DFT results

compound; space group; case; method; work function Φ [eV]
PdAg5Sn2; P3m1; (11-20) surface, 6.1 Å film; PBEsol; 4.32